[SevenNet-0 (machine-learned potential)] BaMgAg2P2O8 in P-3: Hill shear modulus = 33.88 GPa, aggregate Young's modulus Y (VRH) = 89.36 GPa, elastic stiffness constant C11 = 151.9 GPa, elastic stiffness constant C12 = 80.56 GPa, elastic stiffness constant C13 = 51.54 GPa, elastic stiffness constant C33 = 98.93 GPa
[WC] cubic K2PdH6 in Fm-3m: Hill shear modulus = 9.26 GPa, aggregate Young's modulus Y (VRH) = 23.19 GPa, elastic stiffness constant C11 = 27.86 GPa, elastic stiffness constant C12 = 9.50 GPa, elastic stiffness constant C44 = 9.31 GPa
[MACE-MPA-0 (machine-learned potential)] CrCo2 in Cm: Hill shear modulus = 85.65 GPa, aggregate Young's modulus Y (VRH) = 226.6 GPa, Poisson's ratio νH in the Hill approximation = 0.323, polycrystalline longitudinal sound velocity = 6.115 km/s, isotropic aggregate VS = 3.128 km/s, ΘD (elastic) = 472.8 K
[MACE-MPA-0 (machine-learned potential)] Cu3PTe4 in P-43m: Hill shear modulus = 13.58 GPa, aggregate Young's modulus Y (VRH) = 37.02 GPa, elastic stiffness constant C11 = 59.67 GPa, elastic stiffness constant C12 = 37.79 GPa, elastic stiffness constant C44 = 15.69 GPa, Poisson's ratio νH in the Hill approximation = 0.363
[PET-OMAD-S (machine-learned potential)] tetragonal Zr2MoSi2 in P4/mbm: Hill shear modulus = 95.43 GPa, aggregate Young's modulus Y (VRH) = 237.9 GPa, elastic stiffness constant C11 = 278.6 GPa, elastic stiffness constant C12 = 122.4 GPa, elastic stiffness constant C13 = 99.18 GPa, elastic stiffness constant C33 = 222.6 GPa
[PET-OMAD-S (machine-learned potential)] cubic TiZn7 in Fm-3m: Hill shear modulus = 33.18 GPa, aggregate Young's modulus Y (VRH) = 88.54 GPa, elastic stiffness constant C11 = 114.9 GPa, elastic stiffness constant C12 = 76.04 GPa, elastic stiffness constant C44 = 47.49 GPa, Poisson's ratio νH in the Hill approximation = 0.334
[PET-OMat-S (machine-learned potential)] trigonal SrMgLi2Ga2 in P-3m1: Hill shear modulus = 22.23 GPa, aggregate Young's modulus Y (VRH) = 53.57 GPa, elastic stiffness constant C11 = 66.56 GPa, elastic stiffness constant C12 = 14.20 GPa, elastic stiffness constant C13 = 14.91 GPa, elastic stiffness constant C33 = 52.75 GPa
[PET-OMat-S (machine-learned potential)] rhombohedral Al5N2As3 in R3m: Hill shear modulus = 33.51 GPa, aggregate Young's modulus Y (VRH) = 88.95 GPa, elastic stiffness constant C11 = 116.0 GPa, elastic stiffness constant C12 = 65.87 GPa, elastic stiffness constant C13 = 55.51 GPa, elastic stiffness constant C33 = 202.5 GPa